With DFT-HSE06, we obtain for monoclinic Ra$_{2}$P$_{2}$S$_{6}$ in #14 a computed minimum vertical gap between the valence and conduction bands of 4.34 eV.